Calculated properties

optB88-vdW//rev-vdW-DF2 predicts that the elementary step H₂O(ad) → OH(ad) + H(ad) on acac-modified Rh(111) (ligand density 1.9 nm⁻²) (1.57 nm² cell, acac: acetylacetonate) (remark: the same calculation in rev-vdW-DF2 missed its lab check on clean surfaces' barriers; the clean surface's cell may differ in width) has an energy of the transition state less that on the clean surface, both relative to the gas of -0.23 eV. RPBE//rev-vdW-DF2 predicts that the reaction Ir(hfac)(CO)2* → Ir(CO)2* + hfac* on Ir(111) precovered with 6.2 CH3 per nm² (1.61 nm² cell, hfac: hexafluoroacetylacetonate) (remark: the barrier may be too high, as the path starts above the reactants' lowest state; the clean surface's value is doubtful) has an energy of the transition state less that on the clean surface, both relative to the gas of 3.55 eV. r2SCAN+rVV10//rev-vdW-DF2 predicts that H loss from SiH₃CH₃* to form SiH₂CH₃* and H* on the Si-terminated (111) facet of C54-type TiSi₂ already bearing 10.3 Cl adatoms per nm² (simulation cell of 1.36 nm² in the surface plane) (remark: the same calculation in rev-vdW-DF2 missed its lab check on clean surfaces' barriers; the layer has a lower arrangement that the search missed; the barrier may be too high, as the path starts above the reactants' lowest state; the surface itself rearranges; counts from the reactant's rearranged layer; the top may be too high, as its layer is in a higher form than the reactant's; may include a further rebuilding of the surface; it binds differently on the clean surface; the clean surface's value is doubtful) has an energy of the transition state less that on the clean surface, both relative to the gas of 1.80 eV. optB88-vdW//rev-vdW-DF2 gives the reaction Ru(CH2CHCHCH2)(PhEt)* + O* → Ru(CH2CHCHCH)(PhEt)* + OH* on Ru(0001) precovered with 7.5 O per nm² (1.59 nm² cell, PhEt: ethylbenzene) (remark: the same calculation in rev-vdW-DF2 missed its lab check on clean surfaces' barriers; the barrier may be far too high, as the path may not begin at the reactant's lowest pose; the clean surface's cell may differ in width) an energy of the transition state less that on the clean surface, both relative to the gas of 1.72 eV.